1. Na–O in 10 nm of Ga21In15N36: VASP (PBE+U) trap energy measured from the top of the valence band 0.8398 eV, e⁻ capture barrier 0.206 eV, log10(τ_SRH) -7.37 s, log10 of the internal quantum efficiency (IQE) at 10 A/cm² 1.15 %
2. cubic OsPa [Pm-3m]: DFT (PBE) ΔHf -0.18 eV atom⁻¹
3. Sb-doped Cu (dilute limit, +1 GPa, 750 °C): our DFT code (LDA) (remark: positive pressure is hydrostatic tension) impurity–vacancy binding energy 0.589 eV, exchange barrier 0.487 eV, activation energy for solute diffusion 1.62 eV, log₁₀ solute diffusivity (cm²/s) -9.975
4. LiMgPO4 [Pnma]: r2SCAN+U, scaled to measurement Mn²⁺ emission energy (r2SCAN+U) 1.91 eV
5. SnGe2S6 [Ccce]: HSE06 hybrid DFT calculated VBM–CBM gap 1.99 eV
6. cerium-doped {Ca8Lu3Y1}[Hf8](Al12)O48 garnet: VASP (PBE) host lattice constant 12.498 Å, emission transition energy 2.861 eV
7. Ag3Pt overlayer on Re(0001) (+0.5% strain, 400 °C): our DFT code (PBE) εd -4.12 eV, lowest energy of exchange with the subsurface layer 0.84 eV, ΔE for CO adsorption -1.66 eV, stretching frequency ν(M–CO) at the on-top site 462 cm^-1, C–O stretching frequency of atop CO 2024 cm^-1
8. LiBr·H2O [Cmcm]: DD-r2SCANH with spin-orbit coupling calculated VBM–CBM gap 7.51 eV
9. beta-thorium silicate: r2SCAN+rVV10 density 7.28 g/cm^3, E_compound − E_competing phases -16 meV/atom, E_coh 7.43 eV atom⁻¹; vs experiment: density 7.1 g/cm³ (huttonite (monazite group), natural mineral)
10. InAs grown in a hydrogen ambient (10^−2.5 bar, 800 °C, anion share 0.5) with Zn at a doping level of 10^18.6 cm⁻³ and given a post-growth anneal at 375 °C: VASP (PBEsol) log10 p (cm^-3) 18.68, log10 of the compensating charge density in cm⁻³ 14.92, log₁₀ of the solute saturation concentration in cm⁻³ 20.98, dopant supersaturation -0.818 eV
11. CuI with 35% CuBr, doped with 10^17.5 cm⁻³ Li, grown at 250 °C with anion share 1: VASP (PBEsol with hybrid band edges) log10 p (cm^-3) 18.64, acceptor ionisation energy 0.181 eV, log10 of the compensating charge density in cm⁻³ 17.61
12. BAs, doped with 10^18.45 cm⁻³ Be, grown at 900 °C with anion share 1: VASP (PBEsol with hybrid band edges) (remark: in holes, at the solubility limit) doping limit in cm⁻³ (log10) 19.22
13. rhombohedral SmNaTe2 [R-3m]: r2SCAN+rVV10 ΔHf -1.58 eV atom⁻¹
14. monoclinic Al3AsSe3 [Cm]: HSE06+D3 net magnetic moment μ 0.00 μ_B/atom
15. GaAs, doped with 10^18.4 cm⁻³ Zn, grown at 400 °C with anion share 0.7: VASP (PBEsol) (remark: an upper limit) log10 of the compensating charge density in cm⁻³ 12
16. AlN: AlN with 1 C and 2 O added, and 2 N removed, structure c5cc3f: r2SCAN meta-GGA ΔE vs. initial structure -0.51 eV